DFT results

Q: What does BLYP give for MoSeTe (space group Imm2) (Imm2 order with 65% unlike pairs) (remark: doubtful: it includes the strain energy of another functional's geometry)?
A: The energy relative to the C2/m order is 0.074 meV/atom.

Task: estimate the SevenNet-0+D3(BJ) (machine-learned potential) result for monoclinic ordered KCl0.5Br0.5 (space group Cm, monoclinic).
Answer: energy relative to the C2/m order -0.923 meV/atom

Task: estimate the GGA-PBE result for monoclinic Pb3Se2Te (space group C2/m, monoclinic) (chemically ordered, Immm).
Answer: energy relative to the C2/m order 4.748 meV/atom

Task: estimate the MACE-MPA-0 (machine-learned potential) result for Ti2CrN3 (space group Immm).
Answer: energy relative to the C2/m order -14.79 meV/atom

Q: What does HSE give for triclinic TiCoLi2O4 (space group P1, triclinic) (chemically ordered, P1) (remark: not the ground state; doubtful: it includes the strain energy of another functional's geometry)?
A: The energy relative to the C2/m order is -78.01 meV/atom.

Task: estimate the SCAN result for monoclinic Ti2CN (space group C2/m, monoclinic) (chemically ordered, R-3m) (remark: doubtful: it includes the strain energy of another functional's geometry).
Answer: energy relative to the C2/m order 0.383 meV/atom